First-principles data

Crystal & Space group & Functional & Density of states at the Fermi energy including spin-orbit interaction [per eV per atom] & E_coh with spin-orbit coupling [eV atom⁻¹] \\
\hline
MnPt₃ & Cmmm & r2SCAN & 0.77 & 5.10 \\